Crystal	Case	Functional	Remark	Result
the intermediate in the aqueous cleavage of the Ge-Si bond of Ge(SiH3)3-SiH3 (a cluster model of SiGe) by acid hydrolysis with H3O⁺	3 further explicit waters, etchant at 1 mol/L, dissociative path; at this point: with the bond broken and nothing in its place	ωB97M-V/SMD//B3LYP-D4	-	Ge-Si Wiberg bond order (bond to the leaving group) 0.17; intrinsic atomic orbital charge on the central Ge 0.12 e; intrinsic atomic orbital charge on the leaving Si 0.76 e
the first transition state in the aqueous cleavage of the Ge-Si bond of GeH(OH)2-SiH3 (a cluster model of SiGe) by HF with H3O⁺	3 further explicit waters, etchant at 1 mol/L, its parts already together, associative path; at this point: Ge-F forms and 2 H transfers	ωB97M-V/SMD//B3LYP-D4	-	Ge-Si Wiberg bond order (bond to the leaving group) 0.94; intrinsic atomic orbital charge on the central Ge 0.99 e; intrinsic atomic orbital charge on the leaving Si 0.45 e; Ge-F Wiberg bond order (forming bond) 0.23
TS1 of Ge(OH)3-SiH3 + H2O (Ge–Si scission, NH3-assisted, aqueous, SiGe cluster model)	3 further explicit waters, etchant at 1 mol/L, associative path; at this point: Ge-O forms and H transfer	ωB97M-V/SMD//B3LYP-D4	-	Ge-Si Wiberg bond order (bond to the leaving group) 0.90; intrinsic atomic orbital charge on the central Ge 1.30 e; intrinsic atomic orbital charge on the leaving Si 0.39 e; Ge-O Wiberg bond order (forming bond) 0.33
Ge-Si acid hydrolysis TS with H3O⁺ in water, GeH(SiH3)(OH)-SiH3 cluster model of SiGe	3 further explicit waters, etchant at 1 mol/L, direct path with no adduct; at this point: Ge-O forms, Ge-Si breaks and H transfer	ωB97M-V/SMD//B3LYP-D4	a structure keeps a stray imaginary mode	Ge-Si Wiberg bond order (bond to the leaving group) 0.14; intrinsic atomic orbital charge on the central Ge 0.94 e; intrinsic atomic orbital charge on the leaving Si -0.14 e; Ge-O Wiberg bond order (forming bond) 0.62
first transition state for oxidising the Ge-Si bond of the cluster GeH(SiH3)(OH)-SiH3 (modelling SiGe) with ClO⁻ in water	3 further explicit waters, etchant at 1 mol/L, multistep oxidation; at this point: Si-O forms	ωB97M-V/SMD//B3LYP-D4	-	Ge-Si Wiberg bond order (bond to the leaving group) 0.94; intrinsic atomic orbital charge on the central Ge 0.46 e; intrinsic atomic orbital charge on the leaving Si 0.46 e